HISS gives an O vacancy with 2 N in place of 2 O beside it near the interface of amorphous HfO2 on amorphous In2O3 (0.6 Å into the amorphous In2O3 from interface 1) (remark: one site in one model; the defect moves or rebonds away from this site; a nearby site is lower; a lower state of another sort isn't counted; includes a wider rearrangement of the stack; an unsure charge correction; the same calculation in HSE06 missed its lab check) a thermodynamic charge-state transition energy (+4/+3) measured from the valence band top of amorphous In2O3 of 1.15 eV.